GGA-PBEsol run on SrPdZnGa (#160) finished: Θ_D (elastic) = 227.7 K
r2SCAN+D3(BJ)-ATM run on TiZr₂ (#191) finished: near-Fermi-level density of states (DOS, window half-width ≈ 0.2 eV) = 0.999 states/eV per atom, ⟨v_F⟩ = 2.942 10⁵ m/s
r²SCAN run on Ti₂NiAl₃ (#166) finished: volume per atom = 14.7 Å³/atom
WC run on In₂AuSn₂ (#156) finished: near-Fermi-level density of states (DOS, window half-width ≈ 0.2 eV) = 0.428 states/eV per atom
MACE-MPA-0 (machine-learned potential) run on NaAlVO₄ (#82) (remark: without LO-TO splitting) finished: highest phonon wavenumber at q = 0 (without LO–TO splitting) = 796 cm⁻¹
GGA-PBEsol run on tetragonal rutile SnO₂, +3.6% equibiaxial strain in (110) (remark: without LO-TO splitting) finished: highest phonon wavenumber at q = 0 (without LO–TO splitting) = 691 cm⁻¹; vs measured: unstrained SnO2 (rutile, P42/mnm): highest zone-centre phonon = 776 cm⁻¹ (B2g Raman)
vdW-DF-cx run on NbAgCo₃Ni (#160), +0.75% equibiaxial strain in (0001) finished: computed energy band gap = 0.00 eV
GGA-PBEsol run on BaLiN (I4mm) finished: effective mass of electrons = 0.25 m0
LDA run on Si₃Ge₂Sn (#119) (remark: doubtful: it includes the strain energy of another functional's geometry) finished: formation energy = 0.07 eV atom⁻¹
SG4 run on HfPbSi₂O₈ (#119) finished: volume per atom = 11.2 Å³/atom
GGA-PBEsol run on MgCd₂Hg₃Te₆ (#156) finished: lowest optical phonon frequency at Γ (imaginary shown as negative) = 14.67 cm⁻¹, lattice thermal conductivity at 300 K, averaged over x, y and z = 1.555 W m⁻¹ K⁻¹, κ_L (⊥ c, 300 K) = 1.792 W m⁻¹ K⁻¹, isotropic average of the lattice thermal conductivity tensor at 300 K in the absence of isotopic disorder = 1.564 W m⁻¹ K⁻¹
EAM (force field) run on PdPt₃ (#139), in the unit cell of PdCu₃ finished: lowest optical phonon frequency at Γ (imaginary shown as negative) = 130.6 cm⁻¹